* ruthenium monosilicide (RuSi) (Pm-3m, No. 221), substitutional Cu impurity at the Si site: RPBE on r2SCAN geometries (remark: not checked against measurements; may not be converged with the cell's size) defect formation energy of dissolved Cu, chemical potentials fixed by bulk Cu and bulk Si 0.76 eV
* trinickel silicide (Ni3Si) (Pm-3m, No. 221), substitutional Cu impurity at the Ni site: RPBE on r2SCAN geometries (remark: not checked against measurements) defect formation energy of dissolved Cu, chemical potentials fixed by bulk Cu and bulk Ni 0.43 eV
* hafnium diboride (HfB2) (P6/mmm, No. 191), substitutional K impurity at the Hf site, chemical potentials bounded by the elemental phases or spontaneous vacancy formation, competing compounds not considered: optB86b-vdW on r2SCAN geometries (remark: not checked against measurements; may not be converged with the cell's size) solution energy of K under Hf-rich conditions, relative to bulk K 6.90 eV, solution energy of K under B-rich conditions, relative to bulk K 3.77 eV
* Ru2Al3 (I4/mmm), Si on Ru's site: optB86b-vdW on r2SCAN geometries (remark: not checked against measurements; may not be converged with the cell's size) defect formation energy of dissolved Si, chemical potentials fixed by bulk Si and bulk Ru 2.03 eV
* AlNTi2 (P6_3/mmc, No. 194), substitutional Y impurity at the Ti site: optB86b-vdW on r2SCAN geometries (remark: not checked against measurements) defect formation energy of dissolved Y, chemical potentials fixed by bulk Y and bulk Ti 1.57 eV
* RuTi (Pm-3m), Ta on Ti's site: PBEsol on r2SCAN geometries (remark: not checked against measurements) defect formation energy of dissolved Ta, chemical potentials fixed by bulk Ta and bulk Ti 0.64 eV
* Ga atom inserted into amorphous W36Si14N50, initially placed in the largest voids and relaxed, averaged over sites: RPBE on r2SCAN geometries (remark: not checked against measurements; a learned potential made the glass; the glass settled further at some sites) insertion energy relative to bulk Ga 0.88 eV
* molybdenum monocarbide (MoC) (P-6m2, No. 187), interstitial Re: PBEsol on r2SCAN geometries (remark: not checked against measurements; it pushes an atom of Mo off its site) heat of solution of Re from bulk rhenium 9.01 eV
* scandium trialuminide (Al3Sc) (Pm-3m, No. 221), substitutional Ca impurity at the Al site: RPBE on r2SCAN geometries (remark: not checked against measurements) defect formation energy of dissolved Ca, chemical potentials fixed by bulk Ca and bulk Al 1.96 eV
* rhodium aluminide (RhAl) (Pm-3m, No. 221), substitutional Cu impurity at the Rh site: PBEsol on r2SCAN geometries (remark: not checked against measurements) defect formation energy of dissolved Cu, chemical potentials fixed by bulk Cu and bulk Rh 2.02 eV
* moly disilicide (MoSi2) (I4/mmm, No. 139), substitutional K impurity at the Mo site: r²SCAN (remark: not checked against measurements; may not be converged with the cell's size) defect formation energy of dissolved K, chemical potentials fixed by bulk K and bulk Mo 9.06 eV
* niobium disilicide (NbSi2) (P6_222, No. 180), substitutional Zr impurity at the Nb site, chemical potentials bounded by the elemental phases or spontaneous vacancy formation, competing compounds not considered: optB86b-vdW on r2SCAN geometries (remark: not checked against measurements) solution energy of Zr under Nb-rich conditions, relative to bulk Zr 0.02 eV, solution energy of Zr under Si-rich conditions, relative to bulk Zr -1.57 eV
* ruthenium monoaluminide (RuAl) (Pm-3m, No. 221), substitutional vanadium impurity at the Ru site, chemical potentials bounded by the elemental phases or spontaneous vacancy formation, competing compounds not considered: PBEsol on r2SCAN geometries (remark: not checked against measurements) solution energy of V under Ru-rich conditions, relative to bulk V 0.80 eV, solution energy of V under Al-rich conditions, relative to bulk V -0.45 eV
* hafnium(IV) carbide (HfC) (Fm-3m, No. 225), chlorine trapped by the carbon vacancy, Cl coordinated by 6 Hf, vacancy formation energy included, Cl from HCl releasing H2, removed C referenced to elemental C: r²SCAN (remark: not checked against measurements) solution energy E_sol excluding zero-point energy 1.30 eV, solution energy E_sol including zero-point energy 1.31 eV
* tungsten mononitride (WN) (Pm-3m, No. 221), interstitial B, lowest-energy site, B coordinated by 6 W, B from B2H6 with H2 released: r²SCAN (remark: not checked against measurements) solution energy E_sol excluding zero-point energy -0.16 eV, solution energy E_sol including zero-point energy -0.46 eV
* molybdenum mononitride (MoN) (Pnma, No. 62), substitutional Au impurity at the Mo site: PBEsol on r2SCAN geometries (remark: not checked against measurements; the perfect host can distort, which makes this less sure) defect formation energy of dissolved Au, chemical potentials fixed by bulk Au and bulk Mo 4.88 eV
* N6Ta5 (P6_3/mcm, No. 193), interstitial Cr: optB86b-vdW on r2SCAN geometries (remark: not checked against measurements) heat of solution of Cr from bulk chromium 1.91 eV
* TaN (P-62m), interstitial C, most stable site, C taken from CH4 with release of H2: PBEsol on rescaled r2SCAN geometries (remark: not checked against measurements; the lowest interstitial has a host atom off its site, which may take a high barrier to reach; in the undisturbed crystal it would dissolve less, bind to vacancies much more strongly and perhaps move faster) solution energy E_sol excluding zero-point energy 3.35 eV, solution energy with zero-point vibrational energy (ZPVE) evaluated at the r2SCAN level 2.83 eV
* niobium subnitride (Nb2N) (P-31m, No. 162), interstitial Li: RPBE on r2SCAN geometries (remark: not checked against measurements) heat of solution of Li from bulk lithium 3.66 eV
* an extra Au atom in amorphous Al2O3, charge -1, Fermi level at mid-gap, mean over cells' lowest sites: HSE06 on r2SCAN geometries (remark: not checked against measurements; a learned potential made the glass) E_sol (ref. free Au atom) 0.38 eV
* TiSi2O6 (amorphous), one CO2 molecule, most favorable site in one cell, center to nearest glass atom 3.05 Å before insertion, shortest contact after insertion 3.04 Å for O–O: r2SCAN+rVV10 (remark: not checked against measurements; a learned potential made the glass; for the intact gas, which may also react with the glass) solution energy (relative to the free gas, negative if bound) -0.52 eV, ΔZPE of dissolution 0.02 eV
* TiAlN2 (I41/amd), S trapped at a vacancy of N, S next to 3 Al and 3 Ti and 2 N, including the vacancy's formation, S taken from H2S with release of H2, removed N referred to the pure element: PBEsol on rescaled r2SCAN geometries (remark: not checked against measurements) solution energy E_sol excluding zero-point energy 3.90 eV, solution energy with zero-point vibrational energy (ZPVE) evaluated at the r2SCAN level 3.85 eV
* tantalum(IV) carbide (TaC) (Fm-3m, No. 225), substitutional Bi impurity at the C site, chemical potentials bounded by the elemental phases or spontaneous vacancy formation, competing compounds not considered: optB86b-vdW on r2SCAN geometries (remark: not checked against measurements; may not be converged with the cell's size) solution energy of Bi under Ta-rich conditions, relative to bulk Bi 9.63 eV, solution energy of Bi under C-rich conditions, relative to bulk Bi 10.22 eV
* Bi atom inserted into amorphous Ta50Si20N30, initially placed in the largest voids and relaxed, averaged over sites: r²SCAN (remark: not checked against measurements; a learned potential made the glass; an estimate, as the glass settled further at some sites) insertion energy relative to bulk Bi 2.27 eV
* TiSi (Pnma), Bi on Ti's site: RPBE on r2SCAN geometries (remark: not checked against measurements) defect formation energy of dissolved Bi, chemical potentials fixed by bulk Bi and bulk Ti 5.47 eV
* added rhodium atom in borosilicate glass with B:Si = 4:15, q = -1, midgap Fermi level, mean over the most stable site in each supercell: DD-PBE0 on r2SCAN geometries (remark: not checked against measurements; the glass is a bond-switching model) E_sol (ref. free Rh atom) 1.97 eV
* an extra Cr atom in amorphous Si3N4, charge +2, Fermi level at mid-gap, mean over cells' lowest sites: HSE06 on r2SCAN geometries (remark: not checked against measurements; a learned potential made the glass; the guest binds to a flaw of the glass in some cells; the glass settled further in some cells) E_sol (ref. free Cr atom) -2.58 eV
* amorphous ZrSiO4, one N2 molecule, at one cell's lowest site, centred 2.61 Å from the nearest atom of the undisturbed glass, closest contact N to O 2.65 Å: rev-vdW-DF2 on r2SCAN+rVV10 geometries (remark: not checked against measurements; a learned potential made the glass) solution energy (relative to the free gas, negative if bound) -0.09 eV
* vanadium aluminium carbide (V2AlC) (P6_3/mmc, No. 194), substitutional Fe impurity at the vanadium site: PBEsol on r2SCAN geometries (remark: not checked against measurements) defect formation energy of dissolved Fe, chemical potentials fixed by bulk Fe and bulk V 1.32 eV
* hafnium(III) nitride (HfN) (Fm-3m, No. 225), substitutional vanadium impurity at the Hf site: r²SCAN (remark: not checked against measurements) defect formation energy of dissolved V, chemical potentials fixed by bulk V and bulk Hf 1.02 eV
* Re atom inserted into amorphous Cu50Ta50, initially placed in the largest voids and relaxed, averaged over sites: RPBE on r2SCAN geometries (remark: not checked against measurements; a learned potential made the glass) insertion energy relative to bulk Re 0.72 eV
* Si52N56H16 supercell representing Si-rich amorphous SiN:H with 13 at% H, one H2 molecule, most favorable site in one cell, center to nearest glass atom 2.09 Å before insertion, shortest contact after insertion 2.10 Å for H–H: r2SCAN on r2SCAN+rVV10 geometries (remark: not checked against measurements; the glass is a bond-switching model) solution energy (relative to the free gas, negative if bound) 0.13 eV